When the (110) surface of thortveitite-type Sc2Ge2O7 (C2/m) (5.1 Å film) is calculated with HSEsol, the calculated Eg is 5.54 eV.
When Ni3Ge (I4/mmm) is calculated with r2SCAN meta-GGA, the calculated Eg is 0.00 eV.
When Zr2S (P-3m1) is calculated with HSE06 hybrid DFT, the calculated Eg is 0.00 eV.
When the (010) face of Ta3Nb2VC6 (C2/m) (slab thickness = 14.0 Å) is calculated with DFT (PBEsol), the calculated Eg is 0.00 eV.
We ran HSE06 hybrid DFT on the (001) face of Pd8InSn2 (Immm) (slab thickness = 12.1 Å) and found that its calculated Eg is 0.00 eV.
When AgPdAuSn4 (P2/m) is calculated with HSE06 hybrid DFT, the calculated Eg is 0.00 eV.
When a (100) film of HfNbPd (about 8 Å thick (on the ordered crystal's own axes), with Ag for the outermost Pd) is calculated with HSE06 hybrid DFT, the calculated Eg is 0.00 eV.
We ran HSE06 hybrid DFT on the (100) face of ordered LaP0.2As0.8 (Immm) (slab thickness = 4.3 Å) and found that its calculated Eg is 1.43 eV.
We ran r2SCAN+SOC on ScCuGe (P-62m) and found that its calculated Eg is 0.00 eV.
We ran HSE06 hybrid DFT on FrAsSe3 (P2_1) and found that its calculated Eg is 2.22 eV.
We ran HSE12s on the (010) surface of BaLaCuS3 (P21/m) (4.1 Å film) and found that its calculated Eg is 2.80 eV.
When the (001) face of TaNb2O6 (P4_2/mnm) (slab thickness = 8.7 Å) is calculated with HSE06 hybrid DFT, the calculated Eg is 0.00 eV.